Calculated properties

underdense amorphous InGaZnO4 of density 5.53 g/cm³, O atom (bonded to 1 In, 1 Ga and 1 Zn; 3.06 Å from the defect) at an O vacancy (charge +2; the missing O was bonded to 1 In, 1 Ga and 1 Zn; nearest metals Ga at 1.8 Å, Zn at 1.8 Å, In at 2.2 Å, Zn at 2.8 Å and Zn at 3.3 Å)
functional: LAK on r²SCAN geometries
remark: such values missed their lab check; a learned potential made the glass
¹⁷O C_Q: 4.03 MHz